{"formula": "orthorhombic MnRuSi2", "sg": "No. 51", "xc": "r2SCAN", "unscreened free-electron (Drude) plasma energy [eV]": 5.26, "smallest principal Drude plasma energy ħω_p [eV]": 4.19, "energy of the lowest-lying plasmon [eV]": 23.85, "solar absorptivity of the opaque material [%]": 46, "daylight transmission at 10 nm thickness [%]": 29, "width of the photon-energy range with hyperbolic dispersion [eV]": 0.00}
{"formula": "monoclinic PtSnTe4", "sg": "No. 10", "xc": "r²SCAN+rVV10", "unscreened free-electron (Drude) plasma energy [eV]": 2.39, "smallest principal Drude plasma energy ħω_p [eV]": 2.12, "energy of the lowest-lying plasmon [eV]": 17.60, "solar absorptivity of the opaque material [%]": 43, "daylight transmission at 10 nm thickness [%]": 18, "width of the photon-energy range with hyperbolic dispersion [eV]": 0.00}
{"formula": "orthorhombic WRu2Ir", "sg": "No. 63", "xc": "r2SCAN", "unscreened free-electron (Drude) plasma energy [eV]": 4.87, "smallest principal Drude plasma energy ħω_p [eV]": 4.77, "solar absorptivity of the opaque material [%]": 37, "daylight transmission at 10 nm thickness [%]": 9, "width of the photon-energy range with hyperbolic dispersion [eV]": 0.00, "average interband ε₂ between 800 and 2500 nm": 46}
{"formula": "tetragonal Nb2CrMn", "sg": "No. 123", "xc": "r2SCAN", "unscreened free-electron (Drude) plasma energy [eV]": 5.81, "smallest principal Drude plasma energy ħω_p [eV]": 5.63, "energy of the lowest-lying plasmon [eV]": 11.13, "solar absorptivity of the opaque material [%]": 40, "daylight transmission at 10 nm thickness [%]": 12, "width of the photon-energy range with hyperbolic dispersion [eV]": 0.00}
{"formula": "hexagonal LaPtP", "sg": "No. 187", "xc": "r2SCAN", "unscreened free-electron (Drude) plasma energy [eV]": 2.56, "smallest principal Drude plasma energy ħω_p [eV]": 2.15, "energy of the lowest-lying plasmon [eV]": 14.63, "solar absorptivity of the opaque material [%]": 57, "daylight transmission at 10 nm thickness [%]": 35, "width of the photon-energy range with hyperbolic dispersion [eV]": 0.00}
{"formula": "Tm5Pt3", "sg": "P63/mcm", "xc": "r2SCAN", "unscreened free-electron (Drude) plasma energy [eV]": 2.74, "smallest principal Drude plasma energy ħω_p [eV]": 2.26, "energy of the lowest-lying plasmon [eV]": 13.38, "localised surface plasmon Q factor (−ε1/ε2) for 633 nm light": 0.22, "solar absorptivity of the opaque material [%]": 41, "daylight transmission at 10 nm thickness [%]": 26}
{"formula": "orthorhombic La4CoIr", "sg": "No. 65", "xc": "r2SCAN", "unscreened free-electron (Drude) plasma energy [eV]": 2.79, "smallest principal Drude plasma energy ħω_p [eV]": 2.54, "energy of the lowest-lying plasmon [eV]": 11.20, "localised surface plasmon Q factor (−ε1/ε2) for 633 nm light": 0.36, "solar absorptivity of the opaque material [%]": 44, "daylight transmission at 10 nm thickness [%]": 30}
{"formula": "SrAg4In", "sg": "F-43m", "xc": "r2SCAN", "unscreened free-electron (Drude) plasma energy [eV]": 5.01, "energy of the lowest-lying plasmon [eV]": 9.25, "localised surface plasmon Q factor (−ε1/ε2) for 633 nm light": 0.58, "solar absorptivity of the opaque material [%]": 33, "daylight transmission at 10 nm thickness [%]": 22, "average interband ε₂ between 800 and 2500 nm": 29}